Simulation summary

Within r2SCAN, CuIrCoSi (F-43m, no. 216) is found to have a 3p orbital population per Si atom (occupied states) of 3.0 and a barycentre of the filled part of the Si 3p band referenced to the Fermi energy of -5.30 eV.
Within r2SCAN, AuPd12Fe3 (P4/mmm, no. 123) is found to have a 3d orbital population per Fe atom (occupied states) of 6.3, a barycentre of the filled part of the Fe 3d band referenced to the Fermi energy of -4.06 eV, a 4d orbital population per Pd atom (occupied states) of 9.3, a barycentre of the filled part of the Pd 4d band referenced to the Fermi energy of -2.82 eV, a 5d orbital population per Au atom (occupied states) of 9.7 and a barycentre of the filled part of the Au 5d band referenced to the Fermi energy of -4.14 eV.
CuCoSb2 (P-3m1, no. 164) was studied in r2SCAN, where its 5p orbital population per Sb atom (occupied states) equals 3.5 and its barycentre of the filled part of the Sb 5p band referenced to the Fermi energy equals -3.79 eV.
C8H14N4O4 (P-1, no. 2) was studied in r²SCAN+rVV10, where its 2p orbital population per C atom (occupied states) equals 2.5, its VBM-referenced center of mass of the occupied C 2p partial DOS equals -5.02 eV, its 1s orbital population per H atom (occupied states) equals 0.5, its VBM-referenced center of mass of the occupied H 1s partial DOS equals -6.76 eV, its 2p orbital population per O atom (occupied states) equals 4.8 and its VBM-referenced center of mass of the occupied O 2p partial DOS equals -3.53 eV.
YScSi4CN6 (P63mc) was studied in r2SCAN, where its 4d orbital population per Y atom (occupied states) equals 1.2, its VBM-referenced center of mass of the occupied Y 4d partial DOS equals -2.54 eV, its 3d orbital population per Sc atom (occupied states) equals 1.3, its VBM-referenced center of mass of the occupied Sc 3d partial DOS equals -2.83 eV, its 3p orbital population per Si atom (occupied states) equals 1.2 and its VBM-referenced center of mass of the occupied Si 3p partial DOS equals -4.45 eV.
Within r2SCAN, PtMg11Y (C2/m, no. 12) is found to have a 4d orbital population per Y atom (occupied states) of 2.7, a barycentre of the filled part of the Y 4d band referenced to the Fermi energy of -1.17 eV, a 5d orbital population per Pt atom (occupied states) of 9.5 and a barycentre of the filled part of the Pt 5d band referenced to the Fermi energy of -3.30 eV.
CrTa3B8 (P6/mmm, no. 191) was studied in r2SCAN, where its 5d orbital population per Ta atom (occupied states) equals 3.9, its barycentre of the filled part of the Ta 5d band referenced to the Fermi energy equals -5.03 eV, its 3d orbital population per Cr atom (occupied states) equals 5.0, its barycentre of the filled part of the Cr 3d band referenced to the Fermi energy equals -2.72 eV, its 2p orbital population per B atom (occupied states) equals 2.5 and its barycentre of the filled part of the B 2p band referenced to the Fermi energy equals -6.56 eV.
Within r2SCAN, La5MgZn6 (Immm) is found to have a 5d orbital population per La atom (occupied states) of 2.8, a barycentre of the filled part of the La 5d band referenced to the Fermi energy of -1.61 eV, a 4f orbital population per La atom (occupied states) of 0.2, a barycentre of the filled part of the La 4f band referenced to the Fermi energy of -0.93 eV, a 3d orbital population per Zn atom (occupied states) of 9.9 and a barycentre of the filled part of the Zn 3d band referenced to the Fermi energy of -7.18 eV.